First-principles data

r2SCAN meta-GGA gives wurtzite LaN an E_form of -1.50 eV atom⁻¹. In the lab, LaN (Fm-3m) shows a formation enthalpy of -301.5 kJ/mol (298 K).
r2SCAN meta-GGA predicts that Ca3LaS4 [Cmmm] has a number of electrons in occupied 5d states per La atom of 2.1, a number of electrons in occupied 4f states per La atom of 0.2, a DOS-weighted average of E − E_F over occupied La 4f states of -3.74 eV, a number of electrons in occupied 3p states per S atom of 5.2 and a DOS-weighted average of E − E_F over occupied S 3p states of -4.54 eV.
r2SCAN meta-GGA gives CaIrZnAl [No. 38] a R(450 nm) of 53 %, a R(550 nm) of 57 %, a R(633 nm) of 57 % and a R(650 nm) of 58 %.
r2SCAN+rVV10 predicts that PtTeCl [No. 131] has a Fermi-level DOS projected onto Pt 5d orbitals (per eV per Pt atom) of 0.26, a Fermi-level DOS projected onto Te 5s orbitals (per eV per Te atom) of 0.007, a Fermi-level DOS projected onto Te 5p orbitals (per eV per Te atom) of 0.36 and a Fermi-level DOS projected onto Cl 3p orbitals (per eV per Cl atom) of 0.086.
r2SCAN meta-GGA gives VRhGa [No. 189] an intraband plasma frequency of 1.66 eV, an rms band velocity at the Fermi level of 2.69 ×10⁵ m/s, a bulk resistivity × electron mean free path of 54.2 ×10⁻¹⁶ Ω m², a minimum plasma energy ħω_p of 1.46 eV, a largest principal plasma frequency of 1.75 eV and a resistivity scaling figure of merit ρλ for the best axis of 52.1 ×10⁻¹⁶ Ω m².
r2SCAN+rVV10 predicts that C20H15N3O [P-1] has a distance to the convex hull of 212 meV atom⁻¹, a cohesive energy (E_coh) of 5.31 eV atom⁻¹ and a density of 1.39 g cm⁻³.
r2SCAN meta-GGA gives LaMoO4Br [Pc] a distance to the convex hull of 0.0 meV atom⁻¹, a cohesive energy (E_coh) of 5.87 eV atom⁻¹ and a density of 5.37 g cm⁻³.
r2SCAN meta-GGA gives PbZrO4 [No. 88] an ab-plane hole mass of 3.8 m₀ and a c-axis hole effective mass of 4.5 m₀.
r2SCAN meta-GGA gives Hf3Mn2Rh [P4/mmm] a D(E_F) with spin-orbit interaction of 0.65 per eV per atom and an E_coh with spin-orbit coupling of 5.31 eV atom⁻¹.
r2SCAN meta-GGA gives Sr3GeO5 [No. 108] a V_zz at the Ge nucleus of -3.40 ×10²¹ V/m², an EFG asymmetry parameter η at the Ge site of 0.02, a magnitude of C_Q(Ge) of 16.1 MHz and a maximum germanium nuclear quadrupole resonance (NQR) frequency of 2.68 MHz.
r2SCAN+U+rVV10 gives YbFe(OH)2Cl2 [No. 8] an E_form of -1.75 eV atom⁻¹.
r2SCAN meta-GGA gives WRu3 [No. 44] an imaginary part of the interband dielectric function at 3 eV of 30 and an imaginary part of the interband dielectric function at 5 eV of 13.
r2SCAN+rVV10 predicts that TlCuPaTe3 [No. 63] has a m*_h,a of 47 m₀.
r2SCAN+rVV10 gives Rb2BaCeS4 [No. 74] an E_form of -1.95 eV atom⁻¹.
r2SCAN with spin–orbit coupling predicts that CsNaPtF6 [No. 149] has a spin-orbit splitting energy Δ_0 of the valence band of 0.69 eV, a valence-band spin-splitting energy of 17 meV and a spin-splitting energy ΔE (CB) of 18 meV.
r2SCAN meta-GGA predicts that Ti3BO [Cmcm] has a nearest-neighbour Ti–O distance of 2.02 Å and a nearest-neighbour Ti–B distance of 2.24 Å.
r2SCAN meta-GGA gives CoAsP [No. 4] a nearest-neighbour Co–P distance of 2.18 Å, a nearest-neighbour Co–As distance of 2.31 Å and a nearest-neighbour As–P distance of 2.35 Å.
r2SCAN meta-GGA gives Fe7Co4Ga [No. 2] a Fermi-level DOS projected onto Fe 3d orbitals (per eV per Fe atom) of 0.37, a Fermi-level DOS projected onto Co 3d orbitals (per eV per Co atom) of 0.34, a Fermi-level DOS projected onto Ga 4s orbitals (per eV per Ga atom) of 0.053 and a Fermi-level DOS projected onto Ga 4p orbitals (per eV per Ga atom) of 0.24.
r2SCAN+U predicts that Mn2SiO4 [Pnma] has a pressure derivative of the band gap of 13.3 meV/GPa, a theoretical band-gap deformation potential dE_g/d ln V of -1.68 eV, a theoretical derivative of the smallest direct gap with respect to ln V of -1.72 eV, a logarithmic volume derivative of the magnetic moment of 0.07 and a bulk modulus −V(∂P/∂V) of 127 GPa. Measurements on Mn2SiO4 (Pnma) find a bulk modulus of 128 GPa (olivine, single crystal, 298 K, adiabatic).
r2SCAN meta-GGA gives ordered K0.5Na1.5ZnGe [No. 6] a number of electrons in occupied 4p states per Ge atom of 4.0 and a DOS-weighted average of E − E_F over occupied Ge 4p states of -1.62 eV.
r2SCAN+rVV10 predicts that CeOAt [No. 129] has an electron effective mass m_n* (density of states) of 4.9 m₀, an effective density of states in the conduction band at 300 K of 2.7e+20 cm^-3, a gap to the next-higher conduction band in the same spin channel of 0.00 eV, a hole DOS effective mass of 41 m₀, a valence-band effective DOS at 300 K of 6.6e+21 cm^-3 and an energy separation to the next valence band of the same spin of 0.00 eV.
r2SCAN shifted to the HSE06 gap gives CaScH5 [No. 15] a n (E ∥ a, λ = 589 nm) of 2.15, a refractive index for 589 nm light polarised parallel to the b-axis of 2.17 and a refractive index at 589 nm for light polarized along c of 2.23.
r2SCAN+U predicts that Mn13Cr3O32 [No. 12] has an average partial charge on manganese by Bader partitioning of 1.99 e, an average partial charge on chromium by Bader partitioning of 2.06 e and an average partial charge on oxygen by Bader partitioning of -1.00 e.
r2SCAN+rVV10 predicts that Ho4RuBr5 [No. 134] has an average partial charge on holmium by Bader partitioning of 1.57 e, an average partial charge on ruthenium by Bader partitioning of -2.46 e and an average partial charge on bromine by Bader partitioning of -0.76 e.
r2SCAN meta-GGA predicts that Sc2Ni3Si5 [No. 72] has an E_form of -0.73 eV atom⁻¹.
r2SCAN meta-GGA gives Sr2ZnSi [Amm2] an imaginary part of the interband dielectric function at 0.5 eV of 16, an imaginary part of the interband dielectric function at 0.75 eV of 22, an imaginary part of the interband dielectric function at 1 eV of 18, an imaginary part of the interband dielectric function at 1.25 eV of 17, an imaginary part of the interband dielectric function at 1.5 eV of 20 and an imaginary part of the interband dielectric function at 2 eV of 10.
r2SCAN meta-GGA predicts that elpasolite Rb2NaYF6 [Fm-3m] has a valence-band separation E_v1 − E_v2 of 0.00 eV.
r2SCAN meta-GGA gives HfRhIrSn [No. 119] a R(450 nm) of 53 %, a R(550 nm) of 52 %, a R(633 nm) of 53 % and a R(650 nm) of 53 %.
r2SCAN meta-GGA gives Ca3Ag2Ge3 [No. 63] a number of electrons in occupied 4d states per Ag atom of 9.8, a DOS-weighted average of E − E_F over occupied Ag 4d states of -5.10 eV, a number of electrons in occupied 4s states per Ge atom of 1.6, a DOS-weighted average of E − E_F over occupied Ge 4s states of -8.23 eV, a number of electrons in occupied 4p states per Ge atom of 3.7 and a DOS-weighted average of E − E_F over occupied Ge 4p states of -2.06 eV.
r2SCAN+rVV10 shifted to the HSE06 gap predicts that IrSbSe4 [C2/m] has an index of refraction at 15° to the a-axis for a wavelength of 589 nm of 3.17, a n (λ = 589 nm, E at 13° to c) of 4.89 and a refractive index for 589 nm light polarised parallel to the b-axis of 4.62.
r2SCAN meta-GGA gives Ba3Ni2P4 [C2/m] an average interband ε₂ between 800 and 2500 nm of 12.
HSE06 hybrid DFT gives Hg2PdNpO6 [No. 12] a theoretical bandgap of 2.47 eV.